First-principles data

α-AlF3 (space group R-3c), point defect Zn_i / DD-RSH-CAM (remark: a lower state may be missing; this method missed its lab check on levels) / zero-phonon line for hole capture in charge state +1 9.87 eV / relaxation energy for hole capture in charge state +1 2.28 eV / mean phonon energy E_ph for capture of a hole by the +1 charge state 58 meV / lower bound on the HR factor for hole capture at charge +1 39.2 / classical barrier for nonradiative hole capture in charge state +1 6.32 eV / peak photon energy emitted if hole capture by the +1 charge state is radiative 7.59 eV
ScAl7N8 (space group Cm), point defect O_N, ordered alloy, 2a site coordinated by 3 Al and 1 Sc at an average distance of 1.92 Å / HSE (remark: a lower state may be missing; a charge may not be stable; this method missed its lab check on levels) / zero-phonon line for hole capture in charge state 0 4.79 eV / relaxation energy for hole capture in charge state 0 1.23 eV / mean phonon energy E_ph for capture of a hole by the 0 charge state 71 meV / lower bound on the HR factor for hole capture at charge 0 17.3 / classical barrier for nonradiative hole capture in charge state 0 2.57 eV / peak photon energy emitted if hole capture by the 0 charge state is radiative 3.56 eV
diamond (C), point defect Nb_C / HSE / zero-phonon line (ZPL) for electron capture at q = +1 2.83 eV / Franck–Condon shift for electron capture at charge +1 0.70 eV / avg. phonon energy (e⁻ capture at q = +1) 54 meV / classical energy barrier to non-radiative electron capture by the defect in charge state +1 1.61 eV / PL band maximum ħω_max for radiative capture of a CBM electron in charge state +1 2.13 eV / PL FWHM (300 K, electron capture, initial charge +1) 0.52 eV
3R-MoS2 (space group R3m), Zn on Mo's site / DD-RSH-CAM / zero-phonon line for hole capture in charge state -2 0.87 eV / relaxation energy for hole capture in charge state -2 0.08 eV / peak photon energy emitted if hole capture by the -2 charge state is radiative 0.79 eV / spectral width of the emission at T = 300 K (h⁺ capture, initial q = -2) 0.15 eV